With PBE, we obtain for monoclinic ordered Ba0.5Sr0.5Mg(010) surface [Cm, #8] (8.1-Å-thick slab) an electronic density of states near the Fermi level (within about 0.2 eV) of 0.983 states/eV per atom. With PBEsol, we obtain for rhombohedral ZnSiSb2(11-20) surface [R3m, #160] (6.4-Å-thick slab) an electronic density of states near the Fermi level (within about 0.2 eV) of 0.509 states/eV per atom. Calculations on hexagonal Mn3Sn [P63/mmc, #194] with PBE (remark: doubtful) yield an electronic density of states near the Fermi level (within about 0.2 eV) of 0.838 states/eV per atom and a near-E_F spin polarization of 4.69 %. Calculations on rhombohedral NiFe(11-20) surface [R-3m, #166] (5.0-Å-thick slab) with PBE yield an electronic density of states near the Fermi level (within about 0.2 eV) of 1.103 states/eV per atom, a near-E_F spin polarization of -66.17 % and a highest spin magnetic moment among all atomic sites of 2.979 Bohr magnetons. Calculations on MoSi2-type Au2Al(001) surface (4.4-Å-thick slab) with PBE yield an electronic density of states near the Fermi level (within about 0.2 eV) of 0.431 states/eV per atom. With PBE, we obtain for hexagonal TiAl(11-20) surface [P-6m2, #187] (8.5-Å-thick slab) an electronic density of states near the Fermi level (within about 0.2 eV) of 0.892 states/eV per atom. Calculations on tetragonal Ta2RuCo(110) surface [P4/mmm, #123] (6.4-Å-thick slab) with PBEsol (remark: not the ground state) yield an electronic density of states near the Fermi level (within about 0.2 eV) of 0.820 states/eV per atom, a near-E_F spin polarization of -18.40 % and a highest spin magnetic moment among all atomic sites of 0.995 Bohr magnetons. With LDA, we obtain for hexagonal Cu3Sn(0001) surface [P63/mmc, #194] (8.4-Å-thick slab) an electronic density of states near the Fermi level (within about 0.2 eV) of 0.273 states/eV per atom. Calculations on β-NiAl(110) surface (8.1-Å-thick slab) with PBEsol yield an electronic density of states near the Fermi level (within about 0.2 eV) of 0.494 states/eV per atom. Calculations on rock-salt HfN(001) surface [Fm-3m, #225] (13.5-Å-thick slab) with LDA yield an electronic density of states near the Fermi level (within about 0.2 eV) of 0.277 states/eV per atom. With r2SCAN, we obtain for the (111) surface of Fe [Fm-3m] (15.7 Å film) (remark: doubtful) an electronic density of states near the Fermi level (within about 0.2 eV) of 1.794 states/eV per atom. With LDA, we obtain for body-centered cubic W(110) surface (4.5-Å-thick slab) an electronic density of states near the Fermi level (within about 0.2 eV) of 0.984 states/eV per atom. Calculations on anti-CdI2-type Ti2O(11-20) surface [P-3m1, #164] (4.4-Å-thick slab) with PBE yield an electronic density of states near the Fermi level (within about 0.2 eV) of 0.968 states/eV per atom. Calculations on a (0001) film of Pb (about 12 Å thick) with PBEsol+SOC yield an electronic density of states near the Fermi level (within about 0.2 eV) of 0.574 states/eV per atom. Calculations on cubic RuTi(110) surface [Pm-3m, #221] (12.8-Å-thick slab) with r2SCAN yield an electronic density of states near the Fermi level (within about 0.2 eV) of 0.552 states/eV per atom. With PBE, we obtain for hexagonal BaLu2Zr(11-20) surface [P-6m2, #187] (6.9-Å-thick slab) an electronic density of states near the Fermi level (within about 0.2 eV) of 1.351 states/eV per atom. With PBEsol, we obtain for tetragonal RuSn2(101) surface [I4/mcm, #140] (4.2-Å-thick slab) an electronic density of states near the Fermi level (within about 0.2 eV) of 0.875 states/eV per atom. With PBEsol, we obtain for a (100) film of MnCoF4 (about 10 Å thick ({110} on the underlying tetragonal axes), with Cl for the outermost F) an electronic density of states near the Fermi level (within about 0.2 eV) of 0.494 states/eV per atom, a near-E_F spin polarization of -21.34 % and a highest spin magnetic moment among all atomic sites of 4.149 Bohr magnetons. With PBE, we obtain for an ultrathin sheet of monoclinic ordered Hf0.5Zr0.5SeTe [Pm, #6] (thickness of 2 layers) an electronic density of states near the Fermi level (within about 0.2 eV) of 0.196 states/eV per atom. With PBEsol, we obtain for monoclinic Mo6C5(110) surface [C2/m, #12] (8.8-Å-thick slab) an electronic density of states near the Fermi level (within about 0.2 eV) of 0.468 states/eV per atom. Calculations on tetragonal ZrAgGe(001) surface [I4/mmm, #139] (14.3-Å-thick slab) with PBEsol yield an electronic density of states near the Fermi level (within about 0.2 eV) of 0.478 states/eV per atom. Calculations on hexagonal YPdAl(10-10) surface [P-62m, #189] (6.2-Å-thick slab) with PBE yield an electronic density of states near the Fermi level (within about 0.2 eV) of 0.677 states/eV per atom. With LDA (VWN), we obtain for rock-salt TiN an electronic density of states near the Fermi level (within about 0.2 eV) of 0.424 states/eV per atom and a ⟨v_F⟩ of 7.033 10⁵ m/s. Calculations on monoclinic Ti3GaAl2(001) surface [P2/m, #10] (6.9-Å-thick slab) with PBE yield an electronic density of states near the Fermi level (within about 0.2 eV) of 1.299 states/eV per atom. With r2SCAN, we obtain for tetragonal Ti2MnCo [P4/mmm, #123] (remark: doubtful) an electronic density of states near the Fermi level (within about 0.2 eV) of 0.389 states/eV per atom and a near-E_F spin polarization of 26.24 %. Calculations on the (11-20) surface of PdSe [P63/mmc] (7.6 Å film) with PBE yield an electronic density of states near the Fermi level (within about 0.2 eV) of 0.572 states/eV per atom. With PBEsol, we obtain for monoclinic WMo2Ge4Si2(001) surface [C2/m, #12] (18.7-Å-thick slab) an electronic density of states near the Fermi level (within about 0.2 eV) of 0.363 states/eV per atom. With LDA, we obtain for tetragonal ordered Ba0.1Sr0.1Ca0.8(110) surface [P4/m, #83] (12.4-Å-thick slab) an electronic density of states near the Fermi level (within about 0.2 eV) of 1.119 states/eV per atom. Calculations on orthorhombic MoP2(010) surface [Cmc21, #36] (22.3-Å-thick slab) with LDA yield an electronic density of states near the Fermi level (within about 0.2 eV) of 0.232 states/eV per atom. Calculations on a (11-20) film of Bi (about 14 Å thick, with Ge for the outermost Bi) with r2SCAN (remark: doubtful) yield an electronic density of states near the Fermi level (within about 0.2 eV) of 0.216 states/eV per atom. With r2SCAN, we obtain for a (010) film of Ba3Al2Si2 (about 10 Å thick, with La for the outermost Ba) an electronic density of states near the Fermi level (within about 0.2 eV) of 0.711 states/eV per atom. With WC, we obtain for orthorhombic MoFe2B4 [Immm, #71] an electronic density of states near the Fermi level (within about 0.2 eV) of 0.517 states/eV per atom, a near-E_F spin polarization of -64.79 % and a highest spin magnetic moment among all atomic sites of 0.777 Bohr magnetons.